1. amorphous SiO2 with 4.1 OH per nm², reaction O-H* + Ru(tmm)(CO)3 → O-Ru(CO)3(tmm·H)* (Ru(tmm)(CO)3 = tricarbonyl(trimethylenemethane)ruthenium) at a full inhibitor layer of benzotriazole (bound by benzotriazole + OH* → C6H4N3* + H2O; 2.1 per nm²), less one molecule per cell,, 1.45 nm² cell: optB88-vdW//r2SCAN+rVV10 (remark: not checked against measurements; a lower path may exist; one patch of a glass that a learned potential made; the reference layer relaxed to a lower form; the slab has a lower form) transition-state energy (relative to the separated reactants) 0.59 eV, activation barrier (from the adsorbed state) 1.54 eV, shift of the transition-state energy by the inhibitor (inhibited less uninhibited surface, each at its best site) 0.69 eV
2. clean Ru(0001), reaction HfCl4 → HfCl3* + Cl* at a full inhibitor layer of benzotriazole (bound by benzotriazole → C6H5N3*; 1.9 per nm²), 1.57 nm² cell: r2SCAN+rVV10 (remark: not checked against measurements) transition-state energy (relative to the separated reactants) -2.33 eV, activation barrier (from the adsorbed state) 0.28 eV, shift of the transition-state energy by the inhibitor (inhibited less uninhibited surface, each at its best site) 0.49 eV, reaction energy (from the separated reactants to the adsorbed products) -2.43 eV
3. bridged organosilica glass (SiCOH) with 25% CH2 and 75% O bridges (simulated as Si32C16O48H32), reaction Si-O + HBr → Si-Br + H-O of one molecule with one Si-O bond, at one 1.62 Å bond picked as typical, with the attacked Si bonded to 4 O, and the leaving O to 2 Si at an angle of 144° to the bond: r2SCAN on r2SCAN+rVV10 geometries (remark: barely checked against measurements; the glass is a bond-switching model; probably about 0.2 eV too low, to judge by coupled cluster on molecules; the attacked bond doesn't fully break) transition-state energy (relative to the free gas and the empty glass) 1.79 eV, activation barrier (from the molecule's lowest state beside the bond) 1.25 eV
4. clean W(110), reaction Mo(CO)6 → Mo(CO)5* + CO* at a full inhibitor layer of 1-hexyne (bound by BuCCH → C6H9* + ½ H2; 5.4 per nm²), 1.48 nm² cell: r2SCAN+rVV10 (remark: not checked against measurements; from a constrained structure, not a true saddle) transition-state energy (relative to the separated reactants) 4.10 eV, activation barrier (from the adsorbed state) 4.56 eV, shift of the transition-state energy by the inhibitor (inhibited less uninhibited surface, each at its best site) 9.70 eV
5. clean Mo(110), reaction MoCl5 → MoCl5* (between the inhibitors) at a full inhibitor layer of 1-octanethiol (bound by OctSH → C8H17S* + ½ H2; 5.9 per nm²), less one molecule per cell,, 1.54 nm² cell: rev-vdW-DF2//r2SCAN+rVV10 (remark: not checked against measurements; the inhibitors move aside, over an unknown barrier; the reference layer relaxed to a lower form; the top may be a constrained point on the way into the layer) transition-state energy (relative to the separated reactants) -0.04 eV
6. Ge(111) surface with Cl termination, reaction SiH2(g) + Cl* → SiH2Cl* (insertion in a surface bond) at a surface Ge atom, 1.25 nm² cell: HSE06-D3(BJ)//r2SCAN+rVV10 (remark: not checked against measurements; a barrierless path may exist; a structure isn't fully relaxed; other bonds change too; the products lie above the transition state; the saddle covers only part of the step) transition-state energy (relative to the separated reactants) -2.09 eV
7. OH-terminated amorphous TiO2 (4.1 OH nm⁻²), reaction C2H3O2* + H2O → AcOH + OH* at a full inhibitor layer of acetic acid (bound by AcOH + OH* → C2H3O2* + H2O; 4.1 per nm²), 1.46 nm² cell: rev-vdW-DF2//r2SCAN+rVV10 (remark: r2SCAN+rVV10 missed its lab check on layers' densities and losses; one patch of a glass that a learned potential made) transition-state energy (relative to the separated reactants) -0.67 eV, reaction energy (from the separated reactants to the adsorbed products) -0.71 eV, reaction energy (from the separated reactants to the separated products) 0.46 eV, desorption energy of the gaseous product 1.17 eV
8. clean TiN(100) surface, reaction [C4H9S]* + Ru(C6H6)(chd) → [C4H9S]Ru(C6H6)* + chd (Ru(C6H6)(chd) = (benzene)(1,3-cyclohexadiene)ruthenium) at a full inhibitor layer of butanethiol (bound by BuSH → C4H9S* + ½ H2; 5.6 per nm²), less one molecule per cell,, 1.78 nm² cell: optB88-vdW//r2SCAN+rVV10 (remark: not checked against measurements; a higher saddle may lie on the way; from a constrained structure, not a true saddle; the reference layer relaxed to a lower form) transition-state energy (relative to the separated reactants) 3.40 eV, activation barrier (from the adsorbed state) 4.21 eV
9. amorphous Si3N4 with 4.3 NH2 and 4.3 NH per nm², reaction [C2F3O2]* + Hf(NMe2)4 → NMe2* + [C2F3O2]Hf(NMe2)3 (Hf(NMe2)4 = tetrakis(dimethylamido)hafnium) at a full inhibitor layer of CF3COOH (bound by CF3COOH + NH2* → C2O2F3* + NH3; 3.4 per nm²), 1.16 nm² cell: optB88-vdW//r2SCAN+rVV10 (remark: not checked against measurements; an unconfirmed saddle; its edge-sharing tetrahedra may be unusually reactive; one patch of a glass that a learned potential made; the slab has a lower form) transition-state energy (relative to the separated reactants) 1.59 eV, activation barrier (from the adsorbed state) 2.70 eV
10. Al2O3 (amorphous), reaction Al-O + H2 → Al-H + H-O of one molecule with one Al-O bond, at one 1.72 Å bond picked for a low transition state, with the attacked Al bonded to 4 O, and the leaving O to 3 Al at angles of 127° and 148° to the bond: r2SCAN on r2SCAN+rVV10 geometries (remark: barely checked against measurements; a learned potential made the glass; other bonds change too; probably about 0.2 eV too low, to judge by coupled cluster on molecules; the search is unsure in glasses with a metal; the attacked bond doesn't fully break; includes a lasting rearrangement of the glass; a higher saddle may lie on the way) transition-state energy (relative to the free gas and the empty glass) 1.12 eV
11. silicon-rich hydrogenated amorphous silicon nitride (SiN:H) with 13% H (modelled as Si52N56H16), reaction Si-Si + HF → Si-F + H-Si of one molecule with one Si-Si bond, mean over 3 typical bonds: r2SCAN+rVV10 (remark: barely checked against measurements; the glass is a bond-switching model; probably about 0.2 eV too low, to judge by coupled cluster on molecules; many such bonds gave no path) transition-state energy (relative to the free gas and the empty glass) 1.46 eV, activation barrier (from the molecule's lowest state beside the bond) 1.78 eV
12. bare Pt(111), reaction Ru(chd)(CO)3 → Ru(chd)(CO)2* + CO* (Ru(chd)(CO)3 = tricarbonyl(1,3-cyclohexadiene)ruthenium), 1.07 nm² cell: optB88-vdW//r2SCAN+rVV10 (remark: r2SCAN+rVV10 missed its lab check on barriers; a lower path may exist; its electronic state is in doubt) transition-state energy (relative to the separated reactants) -2.68 eV